First-principles data

According to r2SCAN meta-GGA, a (110)-oriented surface of zinc telluride (F-43m) (17.5 Å film) has a surface energy of 0.33 J/m². Experimentally, it has a surface energy of 0.56 J/m² ((110) face, fracture energy, fracture experiments).